DFT results

gaseous Si(SiH3)F2, name: difluoro(silyl)silicon
functional: PBE0-D3(BJ)//ωB97X-D3(BJ)
adiabatic ionization energy: 7.57 eV

gas-phase reaction Ti(NEtMe)4 + H2 → TiH(NEtMe)3 + HNEtMe
functional: transition-state theory on ωB97M-V//PBE0-D3(BJ)
remark: not checked against measurements
log10 of the rate per molecule in s⁻¹ under 100 Pa of the co-reactant (200 °C): -10.5
log10 of the rate per molecule in s⁻¹ under 100 Pa of the co-reactant (300 °C): -8.1
log10 of the rate per molecule in s⁻¹ under 100 Pa of the co-reactant (400 °C): -6.5

Cl at an interstitial site in low-density amorphous InGaZnO4, ρ = 5.24 g cm⁻³, site where it relaxes to chloride at q = -1, with Cl–Zn bonds of 2.37 and 2.53 Å, Fermi level at the CBM, referenced to ½Cl2
functional: DFT-r2SCAN
remark: a learned potential made the glass; not checked against measurements; one site in one model
formation energy (charge -1): -2.09 eV

Al2O3 on SiO2 (both amorphous), O atom (bonded to 2 Si at 1.67 to 1.81 Å and 1 Al at 1.89 Å; 4.6 Å from the defect's centre; 0.5 Å into the amorphous Al2O3 from the interface) at an O vacancy (charge +2; 1.7 Å into the amorphous SiO2 from the interface) in a stack
functional: DFT-HSE06
remark: one small model of the interface; atoms move off their sites; not converged with the cell's size
intrinsic-atomic-orbital (IAO) charge of O (ground state): -0.85 e